| formula | case | method | remark | distance from Ru to its nearest atom [Å] |
|---|---|---|---|---|
| Ru_i in amorphous Zn2SiO4 | q = 0, ensemble mean over amorphous models, lowest-energy site in each | r2SCAN | this method missed its lab check; a learned potential made the glass | 2.06 |